First-principles data

DFT (r2SCAN) predicts that Hf4Al2CN (space group P-3m1) has a ⟨ε2^inter⟩ (λ = 800–2500 nm) of 22.5, an average 700–1350 nm optical absorption per particle volume for a small spherical nanoparticle in water of 6.5 μm² per μm³ and an average 400–700 nm optical absorption per particle volume for a small spherical nanoparticle in water of 13.7 μm² per μm³. DFT (r2SCAN) gives Sr2Rh12As7 (space group P-6) a ⟨ε2^inter⟩ (λ = 800–2500 nm) of 32.4, an average 700–1350 nm optical absorption per particle volume for a small spherical nanoparticle in water of 4.3 μm² per μm³ and an average 400–700 nm optical absorption per particle volume for a small spherical nanoparticle in water of 15.0 μm² per μm³. DFT (r2SCAN) predicts that MnVS3 (space group P-1) (wavelength: 633, thickness: 10) has a ⟨ε2^inter⟩ (λ = 800–2500 nm) of 9.8. DFT (r2SCAN) predicts that ordered LaTe0.75S0.25 (space group R-3m) has a ⟨ε2^inter⟩ (λ = 800–2500 nm) of 20.5, an average 700–1350 nm optical absorption per particle volume for a small spherical nanoparticle in water of 21.4 μm² per μm³ and an average 400–700 nm optical absorption per particle volume for a small spherical nanoparticle in water of 20.4 μm² per μm³.